inverse spinel NiIn2S4 (Imma)
functional: r2SCAN and PBEsol+U
band center of the strongest IR absorption: 237 cm⁻¹
integrated intensity of the strongest infrared absorption band: 489 km/mol
summed IR intensity ΣI_IR: 2364 km/mol
highest polar longitudinal optical phonon frequency: 367 cm⁻¹

NiAs-type MgSe
functional: r2SCAN
band center of the strongest IR absorption: 206 cm⁻¹
integrated intensity of the strongest infrared absorption band: 576 km/mol
summed IR intensity ΣI_IR: 879 km/mol
highest polar longitudinal optical phonon frequency: 321 cm⁻¹

LaMo3(BO3)4 (R32)
functional: r2SCAN+U and HSE06
band center of the strongest IR absorption: 1203 cm⁻¹
integrated intensity of the strongest infrared absorption band: 7001 km/mol
summed IR intensity ΣI_IR: 20176 km/mol
highest polar longitudinal optical phonon frequency: 1428 cm⁻¹

strontium magnesium tungsten nitride (SrMg2WN4) (Pmn21)
functional: r2SCAN
band center of the strongest IR absorption: 757 cm⁻¹
integrated intensity of the strongest infrared absorption band: 1975 km/mol
summed IR intensity ΣI_IR: 7724 km/mol
highest polar longitudinal optical phonon frequency: 935 cm⁻¹

NiTi2O2(PO4)2 (P21/c)
functional: r2SCAN+U and HSE06
band center of the strongest IR absorption: 658 cm⁻¹
integrated intensity of the strongest infrared absorption band: 3657 km/mol
summed IR intensity ΣI_IR: 19385 km/mol
highest polar longitudinal optical phonon frequency: 1220 cm⁻¹

24R-SiC
functional: r2SCAN
band center of the strongest IR absorption: 800 cm⁻¹
integrated intensity of the strongest infrared absorption band: 1673 km/mol
summed IR intensity ΣI_IR: 2581 km/mol
highest polar longitudinal optical phonon frequency: 978 cm⁻¹
expt.: SiC (cubic, F-43m): zone-centre LO phonon = 972 cm⁻¹

barium magnesium hafnium sulfide (Ba2MgHfS5) (Cmc21)
functional: r2SCAN+rVV10 and r2SCAN
band center of the strongest IR absorption: 220 cm⁻¹
integrated intensity of the strongest infrared absorption band: 657 km/mol
summed IR intensity ΣI_IR: 4166 km/mol
highest polar longitudinal optical phonon frequency: 432 cm⁻¹

tetragonal CsN3
functional: r2SCAN
band center of the strongest IR absorption: 2091 cm⁻¹
integrated intensity of the strongest infrared absorption band: 2080 km/mol
summed IR intensity ΣI_IR: 2263 km/mol
highest polar longitudinal optical phonon frequency: 2143 cm⁻¹

cesium tin sulfide (CsSnS3) (P-1)
functional: r2SCAN+rVV10 and r2SCAN
band center of the strongest IR absorption: 232 cm⁻¹
integrated intensity of the strongest infrared absorption band: 398 km/mol
summed IR intensity ΣI_IR: 1204 km/mol
highest polar longitudinal optical phonon frequency: 368 cm⁻¹

calcium platinum oxide (CaPtO3) (Cmcm)
functional: r2SCAN
band center of the strongest IR absorption: 502 cm⁻¹
integrated intensity of the strongest infrared absorption band: 1293 km/mol
summed IR intensity ΣI_IR: 3166 km/mol
highest polar longitudinal optical phonon frequency: 694 cm⁻¹

zirconium tungsten oxide (ZrW2O8) (P-3m1)
functional: r2SCAN+rVV10 and r2SCAN
band center of the strongest IR absorption: 769 cm⁻¹
integrated intensity of the strongest infrared absorption band: 8689 km/mol
summed IR intensity ΣI_IR: 13579 km/mol
highest polar longitudinal optical phonon frequency: 1017 cm⁻¹

vanadium oxide (V2O5) (C2/m)
functional: r2SCAN+rVV10 and r2SCAN
band center of the strongest IR absorption: 503 cm⁻¹
integrated intensity of the strongest infrared absorption band: 4044 km/mol
summed IR intensity ΣI_IR: 12562 km/mol
highest polar longitudinal optical phonon frequency: 1103 cm⁻¹

α-PbF2 (Pnma)
functional: r2SCAN
band center of the strongest IR absorption: 87 cm⁻¹
integrated intensity of the strongest infrared absorption band: 302 km/mol
summed IR intensity ΣI_IR: 972 km/mol
highest polar longitudinal optical phonon frequency: 370 cm⁻¹
expt.: PbF2 (fluorite, Fm-3m): zone-centre LO phonon = 337 cm⁻¹ (single crystal, 295 K)

bismuth aluminum chloride (Bi5Al3Cl12) (R-3c)
functional: r2SCAN+rVV10 and r2SCAN
band center of the strongest IR absorption: 497 cm⁻¹
integrated intensity of the strongest infrared absorption band: 1120 km/mol
summed IR intensity ΣI_IR: 4700 km/mol
highest polar longitudinal optical phonon frequency: 520 cm⁻¹

magnesium iridium fluoride (MgIrF6) (R-3)
functional: r2SCAN and HSE06
band center of the strongest IR absorption: 570 cm⁻¹
integrated intensity of the strongest infrared absorption band: 975 km/mol
summed IR intensity ΣI_IR: 2299 km/mol
highest polar longitudinal optical phonon frequency: 679 cm⁻¹

Cd4BeS5 (I-4)
functional: r2SCAN
band center of the strongest IR absorption: 479 cm⁻¹
integrated intensity of the strongest infrared absorption band: 1192 km/mol
summed IR intensity ΣI_IR: 3663 km/mol
highest polar longitudinal optical phonon frequency: 507 cm⁻¹

barium magnesium oxide (Ba2MgO3) (C2/c)
functional: r2SCAN
band center of the strongest IR absorption: 484 cm⁻¹
integrated intensity of the strongest infrared absorption band: 489 km/mol
summed IR intensity ΣI_IR: 3706 km/mol
highest polar longitudinal optical phonon frequency: 682 cm⁻¹

γ-Y2Si2O7
functional: r2SCAN
band center of the strongest IR absorption: 910 cm⁻¹
integrated intensity of the strongest infrared absorption band: 2130 km/mol
summed IR intensity ΣI_IR: 9408 km/mol
highest polar longitudinal optical phonon frequency: 1151 cm⁻¹

Sr(AsF6)2 (I-42d)
functional: r2SCAN
band center of the strongest IR absorption: 621 cm⁻¹
integrated intensity of the strongest infrared absorption band: 863 km/mol
summed IR intensity ΣI_IR: 2903 km/mol
highest polar longitudinal optical phonon frequency: 765 cm⁻¹

GaSb3(PO4)6 (R3)
functional: r2SCAN
band center of the strongest IR absorption: 1003 cm⁻¹
integrated intensity of the strongest infrared absorption band: 7754 km/mol
summed IR intensity ΣI_IR: 28549 km/mol
highest polar longitudinal optical phonon frequency: 1324 cm⁻¹

Cs2Gd6N2Te7 (C2/m)
functional: r2SCAN+rVV10 and PBEsol
band center of the strongest IR absorption: 528 cm⁻¹
integrated intensity of the strongest infrared absorption band: 2444 km/mol
summed IR intensity ΣI_IR: 9022 km/mol
highest polar longitudinal optical phonon frequency: 556 cm⁻¹

monoclinic UMo5O16
functional: r2SCAN+U and HSE06
band center of the strongest IR absorption: 610 cm⁻¹
integrated intensity of the strongest infrared absorption band: 4174 km/mol
summed IR intensity ΣI_IR: 32147 km/mol
highest polar longitudinal optical phonon frequency: 1023 cm⁻¹

bismuth selenide (Bi2Se3) (C2/m)
functional: r2SCAN+rVV10 and r2SCAN
band center of the strongest IR absorption: 82 cm⁻¹
integrated intensity of the strongest infrared absorption band: 818 km/mol
summed IR intensity ΣI_IR: 1787 km/mol
highest polar longitudinal optical phonon frequency: 192 cm⁻¹

indium gallium chromium fluoride (InGaCrF6) (C2)
functional: r2SCAN+U and HSE06
band center of the strongest IR absorption: 439 cm⁻¹
integrated intensity of the strongest infrared absorption band: 440 km/mol
summed IR intensity ΣI_IR: 2238 km/mol
highest polar longitudinal optical phonon frequency: 550 cm⁻¹

AlMoO(PO4)2 (P4/ncc)
functional: r2SCAN+U and HSE06
band center of the strongest IR absorption: 976 cm⁻¹
integrated intensity of the strongest infrared absorption band: 5045 km/mol
summed IR intensity ΣI_IR: 12689 km/mol
highest polar longitudinal optical phonon frequency: 1242 cm⁻¹

CaCuAs2O7 (P21/c)
functional: r2SCAN and HSE06
band center of the strongest IR absorption: 825 cm⁻¹
integrated intensity of the strongest infrared absorption band: 1320 km/mol
summed IR intensity ΣI_IR: 6325 km/mol
highest polar longitudinal optical phonon frequency: 942 cm⁻¹

barium ruthenium oxide (Ba4Ru3O10) (Cmce)
functional: PBEsol+U
band center of the strongest IR absorption: 632 cm⁻¹
integrated intensity of the strongest infrared absorption band: 14803 km/mol
summed IR intensity ΣI_IR: 42934 km/mol
highest polar longitudinal optical phonon frequency: 745 cm⁻¹

Ag2GaBS4 (I-4)
functional: r2SCAN
band center of the strongest IR absorption: 603 cm⁻¹
integrated intensity of the strongest infrared absorption band: 1255 km/mol
summed IR intensity ΣI_IR: 2761 km/mol
highest polar longitudinal optical phonon frequency: 629 cm⁻¹

barium chromium oxide (Ba2CrO5) (C2/m)
functional: r2SCAN
band center of the strongest IR absorption: 876 cm⁻¹
integrated intensity of the strongest infrared absorption band: 808 km/mol
summed IR intensity ΣI_IR: 4573 km/mol
highest polar longitudinal optical phonon frequency: 976 cm⁻¹

lithium cerium nitride (Li2CeN2) (P-3m1)
functional: r2SCAN
band center of the strongest IR absorption: 324 cm⁻¹
integrated intensity of the strongest infrared absorption band: 2992 km/mol
summed IR intensity ΣI_IR: 6190 km/mol
highest polar longitudinal optical phonon frequency: 637 cm⁻¹

BaZrGe3O9 (P-6c2)
functional: r2SCAN
band center of the strongest IR absorption: 740 cm⁻¹
integrated intensity of the strongest infrared absorption band: 2912 km/mol
summed IR intensity ΣI_IR: 10762 km/mol
highest polar longitudinal optical phonon frequency: 915 cm⁻¹

pyrite-type SnO2 (Pa-3)
functional: r2SCAN
band center of the strongest IR absorption: 471 cm⁻¹
integrated intensity of the strongest infrared absorption band: 1516 km/mol
summed IR intensity ΣI_IR: 2340 km/mol
highest polar longitudinal optical phonon frequency: 693 cm⁻¹